Simulation summary

According to HSE06 on r2SCAN+rVV10 geometries, polar orthorhombic (Pca21) ZrO2 with Tb on 6.25% of the cation sites and compensating vacancies on 1.56% of the O sites (stress-free boundary conditions, one quasirandom Zr30Tb2O63 simulation cell, whole-cell polarization switching that swaps polar and spacer layers) (remark: 4f levels left out) has a calculated band gap (at the transition state) of 5.41 eV.
According to r2SCAN+rVV10, the band of the O-H stretch of OH bonded to two Al (the higher in wavenumber of 2 such; 3 modes per cell) at the reacting site before the step Ru(dmbd)(CO)3 → Ru(dmbd)(CO)2* + CO (dmbd = 2,3-dimethylbutadiene) on hydroxylated α-Al2O3(0001), with 15.3 bridging OH per nm² (1.4 nm² cell) has a mean length of the stretching bonds of 0.957 Å and a Cartesian force constant between the bond's two atoms (along the bond) of 51.1 eV/Å².